Computed values

Compound  Symmetry  Theory  Result
tetragonal RhPdZn<sub>6</sub>  P4/mmm  r²SCAN  average volume per atom 13.7 Å^3/atom
tetragonal MgTi<sub>2</sub>Ni<sub>3</sub>  P4/mmm  r²SCAN  computed bandgap energy 0.00 eV
monoclinic Na<sub>2</sub>CeS<sub>3</sub>  C2/m  r²SCAN  mean Na Bader volume 9.5 Å³; mean Ce Bader volume 18.4 Å³; mean S Bader volume 34.4 Å³
Ba2CoRhGa6  R-3m  r²SCAN  absolute value of eQV_zz/h at the cobalt nucleus 23.6 MHz; highest nuclear quadrupole resonance frequency of cobalt 5.04 MHz; principal component of the electric field gradient at the rhodium site 4.71 ×10²¹ V/m²; EFG asymmetry parameter η at the Rh site 0.03; principal component of the electric field gradient at the gallium site -11.5 ×10²¹ V/m²; EFG asymmetry parameter η at the Ga site 0.23